Computed values

## cubic LaYAg2 (space group Fm-3m, #225), Pt on the Ag site (Pt_Ag), 1 out of 16
DFT (r2SCAN) results
average DOS within approximately ±0.4 eV of the Fermi level: 0.804 states/eV per atom

## tetragonal BaTa4O6 (space group P4/mmm, #123), K on the Ba site (K_Ba), 1 out of 4
DFT-PBEsol results
average DOS within approximately ±0.4 eV of the Fermi level: 0.206 states/eV per atom

## monoclinic WP2 (space group C2/m, #12), vanadium on the W site, dopant: V, 25%
rMS-RPBEl results
average DOS within approximately ±0.4 eV of the Fermi level: 0.369 states/eV per atom

## tetragonal Hf4P5 (space group I4/m, #87)
hybrid DFT (HSE06) results
average DOS within approximately ±0.4 eV of the Fermi level: 0.199 states/eV per atom

## tetragonal HfZrInAl (space group P4mm, #99), neutral Zr-on-Hf antisite defect (Zr_Hf), supercell of 32 atoms
hybrid DFT (HSE06) results
average DOS within approximately ±0.4 eV of the Fermi level: 0.524 states/eV per atom

## RuCo2NiAl4 (space group P4/mmm), Mn substituting for Ru, 1 in 4
hybrid DFT (HSE06) results
remark: doubtful: the cells may be in different spin or electronic states, so their differences needn't come from the stated change
average DOS within approximately ±0.4 eV of the Fermi level: 0.231 states/eV per atom

## tetragonal CaLaSe2 (space group I41/amd, #141), Br on the Se site (Br_Se), 1 out of 16
DFT-PBEsol results
average DOS within approximately ±0.4 eV of the Fermi level: 0.416 states/eV per atom

## rhombohedral Ti4Co7Ge3Si3 (space group R3m, #160), neutral Ge-on-Co antisite defect (Ge_Co) (6-fold site), supercell of 34 atoms
HSEsol results
average DOS within approximately ±0.4 eV of the Fermi level: 0.466 states/eV per atom

## LaIrCu (space group C2/m), neutral Ir vacancy, 36-atom cell
BLYP results
average DOS within approximately ±0.4 eV of the Fermi level: 0.578 states/eV per atom

## Ru2CoNi2Al3 (space group R3m), neutral Co-on-Ru antisite (8-fold site), 32-atom cell
DFT (r2SCAN) results
average DOS within approximately ±0.4 eV of the Fermi level: 0.530 states/eV per atom
electron spin polarization in an energy window around EF: -38.12 %
net μ_spin per cell: 12.24 μB
maximum spin magnetic moment on a single atom: 2.173 μB

## tetragonal ZnGa8Al2 (space group P4/mmm, #123)
DFT-PBEsol results
average DOS within approximately ±0.4 eV of the Fermi level: 0.377 states/eV per atom

## tetragonal ScTi2Co3 (space group P4/mmm, #123), neutral Co-on-Ti antisite defect (Co_Ti), supercell of 24 atoms
DFT-PBEsol results
average DOS within approximately ±0.4 eV of the Fermi level: 0.976 states/eV per atom
electron spin polarization in an energy window around EF: -9.95 %
net μ_spin per cell: 6.635 μB
maximum spin magnetic moment on a single atom: 1.471 μB

## triclinic TaW3S5Se3 (space group P1, #1), Sb on the Se site (Sb_Se) (site 3 of 3), 1 out of 6
r²SCAN+D3(BJ) results
average DOS within approximately ±0.4 eV of the Fermi level: 0.385 states/eV per atom

## trigonal Nb4MoCN4 (space group P3m1, #156)
r²SCAN+SOC results
average DOS within approximately ±0.4 eV of the Fermi level: 0.167 states/eV per atom

## hexagonal ZrWMo2S8 (space group P-6m2, #187), Fe on the Mo site (Fe_Mo), 1 out of 6
DFT-PBEsol results
average DOS within approximately ±0.4 eV of the Fermi level: 0.271 states/eV per atom
electron spin polarization in an energy window around EF: 28.75 %
net μ_spin per cell: 1.875 μB
maximum spin magnetic moment on a single atom: 1.389 μB

## tetragonal ZrRh2Cu (space group P4/mmm, #123), neutral C at an interstitial site (C_i), supercell of 32 atoms
r²SCAN+SOC results
average DOS within approximately ±0.4 eV of the Fermi level: 0.377 states/eV per atom